Calculated properties

Zn_{Hf}× in trigonal Hf2CuZn6 [P-3m1, #164] (27-atom cell, from the pure elements) was studied in r2SCAN, where its defect formation enthalpy ΔHf equals 1.36 eV. Within r²SCAN+SOC, V_{Y}× (next to 3 Mg, 12 Rh and 1 Y) in monoclinic MgY3Rh8 [Cm, #8] (36-atom cell, from the pure elements) (remark: doubtful: it includes the strain energy of another functional's geometry) is found to have a defect formation enthalpy ΔHf of 3.73 eV. Within HSE06, He_{i}× in rhombohedral Sc6ReO12 [R-3, #148] (38-atom cell, from the pure elements) is found to have a defect formation enthalpy ΔHf of 1.34 eV. V_{Ba}× (site 2 of 2) in hexagonal BaSb [P-62m, #189] (36-atom cell, Ba-rich) was studied in r2SCAN, where its defect formation enthalpy ΔHf equals 4.36 eV. Within HSE06, a neutral Sb vacancy (site 1 of 4) in GaAl3Sb4 [P3m1] (32-atom cell, from the pure elements) (remark: doubtful: it includes the strain energy of another functional's geometry) is found to have a defect formation enthalpy ΔHf of 3.80 eV. V_{In}× (7-fold site) in cubic Ni3In7 [Im-3m, #229] (40-atom cell, Ni-rich) was studied in r2SCAN, where its defect formation enthalpy ΔHf equals 0.89 eV. Within optB88-vdW, a neutral Rh-on-V antisite (site 2 of 4) in V15Rh [Pm-3m] (32-atom cell, Rh-rich) (remark: doubtful: it includes the strain energy of another functional's geometry) is found to have a defect formation enthalpy ΔHf of -1.64 eV. Within MACE-MPA-0 (machine-learned potential), a neutral Zr-on-Sc antisite (5-fold site) in Sc3ZrSb2 [P-4m2] (24-atom cell, from the pure elements) is found to have a defect formation enthalpy ΔHf of 0.37 eV.